| Compound | Case | Theory | Remark | Result |
|---|---|---|---|---|
| amorphous In-Ga-Zn oxide (In:Ga:Zn = 3:2:1) | In atom (bonded to 6 O at 2.04 to 2.35 Å) (the lower in coupling of 2 such), defect-free, quenched sample 5 | LAK on r²SCAN geometries | such values missed their lab check, which had only other elements; a learned potential made the glass; the sign means little, as η is near 1 | C_Q (e²qQ/h) of ¹¹⁵In -207 MHz |
| amorphous phase of In-Ga-Zn-O with 5:1:3 cation stoichiometry | In atom (bonded to 6 O at 2.11 to 2.27 Å), pristine structure from quench run 6 | LAK on r²SCAN geometries | such values missed their lab check, which had only other elements; a learned potential made the glass | C_Q (e²qQ/h) of ¹¹⁵In -169 MHz |
| indium zinc oxide (amorphous, 1 In per 2 Zn) | In atom (bonded to 5 O at 2.07 to 2.20 Å), pristine structure from quench run 5 | r²SCAN with semicore states | such values missed their lab check, which had only other elements; a learned potential made the glass; the sign means little, as η is near 1 | C_Q (e²qQ/h) of ¹¹⁵In 197 MHz |
| indium zinc oxide (amorphous, 5 In per 1 Zn) | In atom (bonded to 5 O; to 6 O without the defect; 4.00 Å from the defect) at interstitial H (charge -1; as a hydroxyl; nearest metals Zn at 2.2 Å, In at 2.4 Å, In at 2.5 Å, In at 2.7 Å and In at 3.1 Å) | r²SCAN | such values missed their lab check, which had only other elements; a learned potential made the glass; the structure isn't a minimum in HSE06; it may ionize in a larger cell; metals trap two of the electrons, and in HSE06 such forms are almost never as stable as charge +1; includes a lasting rearrangement of the glass | C_Q (e²qQ/h) of ¹¹⁵In 130 MHz; EFG asymmetry parameter η 0.48 |
| amorphous phase of In-Ga-Zn-O with 10:1:1 cation stoichiometry | In atom (bonded to 5 O; 3.50 Å from the defect) at an O vacancy (charge +2; the missing O was bonded to 2 In and 1 Ga; nearest metals Ga at 2.1 Å, In at 2.4 Å, In at 2.4 Å, Zn at 2.9 Å and In at 3.5 Å) | HSE06 on r²SCAN geometries | such values missed their lab check, which had only other elements; a learned potential made the glass; the sign means little, as η is near 1 | C_Q (e²qQ/h) of ¹¹⁵In -170 MHz |
| glassy In2O3 | In atom (bonded to 6 O; 3.22 Å from the defect) at an O vacancy holding two H (charge 0; as two H on metals; the missing O was bonded to 3 In; nearest metals In at 2.2 Å, In at 2.3 Å, In at 2.4 Å, In at 3.2 Å and In at 3.2 Å) | HSE06 on r²SCAN geometries | such values missed their lab check, which had only other elements; a learned potential made the glass | C_Q (e²qQ/h) of ¹¹⁵In 285 MHz |
| indium gallium oxide (amorphous, 3 In per 1 Ga) | In atom (bonded to 5 O; 2.77 Å from the defect) at interstitial H (charge -1; as a hydroxyl; nearest metals In at 2.5 Å, In at 2.6 Å, In at 2.8 Å, In at 3.0 Å and In at 3.3 Å) | LAK on r²SCAN geometries | such values missed their lab check, which had only other elements; a learned potential made the glass; it may ionize in a larger cell; metals trap two of the electrons, and in HSE06 such forms are almost never as stable as charge +1 | C_Q (e²qQ/h) of ¹¹⁵In -250 MHz |
| amorphous phase of In-Ga-Zn-O with 2:3:1 cation stoichiometry | In atom (bonded to 7 O; to 6 O without the defect; 3.23 Å from the defect) at interstitial H (charge -1; as a hydroxyl; nearest metals Ga at 2.5 Å, In at 2.6 Å, In at 2.7 Å, In at 3.0 Å and In at 3.2 Å) | HSE06 on r²SCAN geometries | such values missed their lab check, which had only other elements; a learned potential made the glass; it may ionize in a larger cell; metals trap two of the electrons, and in HSE06 such forms are almost never as stable as charge +1; the sign means little, as η is near 1 | C_Q (e²qQ/h) of ¹¹⁵In -211 MHz |
| indium gallium oxide (amorphous, 2 In per 1 Ga) | In atom (bonded to 5 O; 3.89 Å from the defect) at an O vacancy holding one H (charge +1; as H on metal; the missing O was bonded to 1 In and 2 Ga; nearest metals In at 1.6 Å, Ga at 1.9 Å, Ga at 3.2 Å, In at 3.2 Å and Ga at 3.3 Å) | r²SCAN | such values missed their lab check, which had only other elements; a learned potential made the glass; includes a lasting rearrangement of the glass | C_Q (e²qQ/h) of ¹¹⁵In 136 MHz; EFG asymmetry parameter η 0.54 |
| indium zinc oxide (amorphous, 2 In per 1 Zn) | In atom (bonded to 5 O; to 6 O without the defect; 2.20 Å from the defect) at an O vacancy (charge 0; the missing O was bonded to 3 In and 1 Zn; nearest metals In at 1.7 Å, In at 2.2 Å, Zn at 2.3 Å, In at 2.7 Å and Zn at 3.4 Å) | LAK on r²SCAN geometries | such values missed their lab check, which had only other elements; a learned potential made the glass; it may ionize in a larger cell | C_Q (e²qQ/h) of ¹¹⁵In 160 MHz |
| amorphous phase of In-Ga-Zn-O with 4:1:1 cation stoichiometry | In atom (bonded to 6 O at 2.05 to 2.57 Å), pristine structure from quench run 5 | r²SCAN with semicore states | such values missed their lab check, which had only other elements; a learned potential made the glass; the sign means little, as η is near 1 | C_Q (e²qQ/h) of ¹¹⁵In -229 MHz |
| amorphous phase of In-Ga-Zn-O with 2:1:2 cation stoichiometry | In atom (bonded to 5 O; 3.74 Å from the defect) at an O vacancy with one H 2.3 Å away (charge -1; as H on metal; the missing O was bonded to 2 In and 1 Zn; the metals nearest to the vacant site are In at 1.6 Å, In at 1.8 Å, Zn at 2.3 Å, Zn at 2.8 Å and Zn at 3.3 Å) | LAK on r²SCAN geometries | such values missed their lab check, which had only other elements; a learned potential made the glass; metals trap two of the electrons, and in HSE06 such forms are almost never as stable as charge +1 | C_Q (e²qQ/h) of ¹¹⁵In -317 MHz |
| indium gallium oxide (amorphous, 1 In per 2 Ga) | In atom (bonded to 5 O; 2.99 Å from the defect) at an O vacancy with two H 3.5 and 4.1 Å away (charge 0; as two H on metals; the missing O was bonded to 1 In and 2 Ga; the metals nearest to the vacant site are Ga at 2.0 Å, In at 2.0 Å, Ga at 2.3 Å, In at 3.0 Å and In at 3.5 Å) | HSE06 on r²SCAN geometries | such values missed their lab check, which had only other elements; a learned potential made the glass | C_Q (e²qQ/h) of ¹¹⁵In 291 MHz |
| amorphous phase of In-Ga-Zn-O with 2:1:3 cation stoichiometry | In atom (bonded to 5 O; to 6 O without the defect; 2.37 Å from the defect) at an O vacancy holding one H (charge +1; as H on metal; the missing O was bonded to 2 In and 2 Zn; nearest metals Zn at 2.0 Å, In at 2.1 Å, In at 2.4 Å, Zn at 2.5 Å and Zn at 3.5 Å) | LAK on r²SCAN geometries | such values missed their lab check, which had only other elements; a learned potential made the glass | C_Q (e²qQ/h) of ¹¹⁵In 205 MHz |
| amorphous In-Zn oxide (In:Zn = 1:1) | In atom (bonded to 5 O at 2.09 to 2.19 Å), defect-free, quenched sample 6 | r²SCAN with semicore states | such values missed their lab check, which had only other elements; a learned potential made the glass | C_Q (e²qQ/h) of ¹¹⁵In 352 MHz |